Simulation summary

SiH2Cl2 adsorbed on GaN(0001), with three Cl for every four top Ga atoms, coverage 0.95 per nm², intact by r2SCAN+rVV10 (remark: the slab has an unscreened polarization field) => deformation energy of the surface 0.00 eV, deformation energy of the adsorbate 0.00 eV, interaction energy of the deformed adsorbate and surface -0.29 eV, nonlocal dispersion term of the adsorption energy -0.21 eV, zero-point energy change on adsorption 0.01 eV, highest harmonic wavenumber of the adsorbate 2280 cm-1
SiH(NMe2)3 adsorbed on Ge(100)-(2×1), with one OH and one H on each dimer, and every OH on the same side of the row, coverage 0.78 per nm², intact by r2SCAN+rVV10 (remark: at best metastable, as a reacted form is lower in r2SCAN+rVV10) => deformation energy of the surface 0.14 eV, deformation energy of the adsorbate 0.09 eV, interaction energy of the deformed adsorbate and surface -1.07 eV, nonlocal dispersion term of the adsorption energy -0.50 eV
C2H4 adsorbed on bare In0.5Ga0.5As(110), coverage 0.69 per nm², intact by r2SCAN+rVV10 (remark: the alloy is an ordered stand-in) => deformation energy of the surface 0.05 eV, deformation energy of the adsorbate 0.01 eV, interaction energy of the deformed adsorbate and surface -0.63 eV, nonlocal dispersion term of the adsorption energy -0.19 eV, zero-point energy change on adsorption 0.04 eV, highest harmonic wavenumber of the adsorbate 3219 cm-1
Zr(NMe2)4 adsorbed on 4H-SiC(0001), with one H on each top Si atom, coverage 1.02 per nm², intact by r2SCAN+rVV10 => deformation energy of the surface 0.00 eV, deformation energy of the adsorbate 0.07 eV, interaction energy of the deformed adsorbate and surface -0.62 eV, nonlocal dispersion term of the adsorption energy -0.58 eV
ZnEt2 adsorbed on bare tetragonal SrTiO3(001), TiO2-ended, coverage 0.83 per nm², intact by r2SCAN+rVV10 (remark: the real surface's reconstruction is left out; at best metastable, as a reacted form is lower in r2SCAN+rVV10) => deformation energy of the surface 0.32 eV, deformation energy of the adsorbate 0.57 eV, interaction energy of the deformed adsorbate and surface -2.53 eV, nonlocal dispersion term of the adsorption energy -0.47 eV
BCl3 adsorbed on AlN(0001), with OH on three in four of the top Al atoms and H2O on the rest, coverage 1.00 per nm², intact by r2SCAN+rVV10 (remark: the slab has an unscreened polarization field; the surface is metastable, as it has a lower form; a bond of the surface opens) => deformation energy of the surface 2.76 eV, deformation energy of the adsorbate 2.79 eV, interaction energy of the deformed adsorbate and surface -7.47 eV, nonlocal dispersion term of the adsorption energy -0.36 eV, zero-point energy change on adsorption 0.04 eV, highest harmonic wavenumber of the adsorbate 1264 cm-1
adsorption system of WCl5 on hydroxylated HfO2(001) (monoclinic phase), 7.6 bridging OH nm^-2, coverage 0.95 per nm², intact by r2SCAN+rVV10 (remark: a bond of the surface opens) => deformation energy of the surface 2.99 eV, deformation energy of the adsorbate 1.91 eV, interaction energy of the deformed adsorbate and surface -7.65 eV, nonlocal dispersion term of the adsorption energy -0.66 eV, zero-point energy change on adsorption 0.03 eV, highest harmonic wavenumber of the adsorbate 386 cm-1
Mo(CO)6 adsorption on fluorinated rutile-phase TiO2(110) (5.2 F_t and 5.2 F_br per nm²), coverage 0.87 per nm², intact by r2SCAN+rVV10 (remark: the gap nearly closes, so it's sensitive to the cell and method; the surface is metastable, as it has a lower form) => deformation energy of the surface 0.01 eV, deformation energy of the adsorbate 0.01 eV, interaction energy of the deformed adsorbate and surface -0.52 eV, nonlocal dispersion term of the adsorption energy -0.35 eV
pyridine adsorbed on fluorinated bixbyite Y2O3(111), with 9.3 F per nm², coverage 0.52 per nm², intact by r2SCAN+rVV10 (remark: one of several forms of this termination) => deformation energy of the surface 0.14 eV, deformation energy of the adsorbate 0.02 eV, interaction energy of the deformed adsorbate and surface -1.28 eV, nonlocal dispersion term of the adsorption energy -0.24 eV
SiH3(NMe2) adsorbed on bare monoclinic ZrO2(001), coverage 0.93 per nm², intact by r2SCAN+rVV10 (remark: the surface is metastable, as it has a lower form; at best metastable, as a reacted form is lower in r2SCAN+rVV10) => deformation energy of the surface 2.60 eV, deformation energy of the adsorbate 3.88 eV, interaction energy of the deformed adsorbate and surface -8.62 eV, nonlocal dispersion term of the adsorption energy -0.54 eV
NH2 adsorbed on β-Si3N4(10-10) with 4.5 NH2 and 4.5 NH per nm², coverage 0.76 per nm², intact by r2SCAN+rVV10 => deformation energy of the surface 0.10 eV, deformation energy of the adsorbate 0.00 eV, interaction energy of the deformed adsorbate and surface -0.48 eV, nonlocal dispersion term of the adsorption energy -0.11 eV, zero-point energy change on adsorption 0.06 eV, highest harmonic wavenumber of the adsorbate 3412 cm-1
SiCl2 adsorbed on Si(111), with one H on each top Si atom, coverage 0.87 per nm², intact by r2SCAN+rVV10 => deformation energy of the surface 0.06 eV, deformation energy of the adsorbate 0.01 eV, interaction energy of the deformed adsorbate and surface -0.47 eV, nonlocal dispersion term of the adsorption energy -0.21 eV, zero-point energy change on adsorption 0.02 eV, highest harmonic wavenumber of the adsorbate 472 cm-1